Calculated properties

At the PET-MAD-S 1.6 (machine-learned potential) level, BaSrTiSnO6 in Pmmm, no. 47 ((100)-plane biaxial strain: +2.4%) shows a strain energy of 15.41 meV/atom and an average in-plane stress (σ_xx + σ_yy)/2 (tensile > 0) of 7.515 GPa. At the MACE-MPA-0 (machine-learned potential) level, HfMn3Fe3SiGe5 in P2, no. 3 ((100)-plane biaxial strain: -1.6%) shows a strain energy of 6.652 meV/atom and an average in-plane stress (σ_xx + σ_yy)/2 (tensile > 0) of -5.034 GPa.